PET-OMat-S (machine-learned potential) run on cubic LuCu5, neutral Lu vacancy, Lu-rich case, periodic cell with 24 atoms finished: E_f = 3.23 eV
r2SCAN run on wurtzite boron nitride finished: lattice parameter a = 2.547 Å, c = 4.212 Å, crystallographic density Dx = 3.485 g/cm3, mean distance to the closest neighbouring atom = 1.562 Å, shortest interatomic distance = 1.562 Å [experimental value: a = 2.55, c = 4.219 Å (wurtzite, before annealing), density = 3.49 g/cm³ (w-BN, wurtzite-like)]
rVV10 run on MoNbTe4 in P-6m2, Fe substituting for Mo, 1 in 4 finished: energy of substitution = 1.21 eV
PBEsol run on ferroelectric LiNbO3 in R3c, (11-20) surface, 5.1 Å film finished: ionization energy = 6.37 eV
PBEsol run on Y2Sc3N5 in C2/m, No. 12, C at the N position (next to 3 Sc and 3 Y), sublattice concentration 1/15 (remark: doubtful) finished: energy of substitution = 4.14 eV
r2SCAN run on ordered CdS0.5Se0.5(11-20) surface in R-3m, No. 166, 7.9 Å thick finished: ionization energy = 5.40 eV
PBEsol run on rock-salt magnesium monoxide finished: longitudinal wave velocity of the polycrystalline aggregate = 9.597 km/s, polycrystalline shear wave velocity = 6.052 km/s, Debye temperature from elastic wave velocities = 936.2 K [experimental value: longitudinal speed of sound = 9.7 km/s (periclase, 298 K, VRH aggregate from single-crystal moduli), transverse speed of sound = 6.04 km/s (isotropic average), Debye temperature = 940 K (periclase, approximate value)]
r2SCAN run on VMnCrAlO6 in R3 (remark: doubtful: the gap is so narrow that the bands may be crossed or inverted) finished: calculated energy gap = 0.14 eV